## Sc2InS4 (C2/m), (201) surface plane
r²SCAN results
surface formation energy: 0.29 J/m²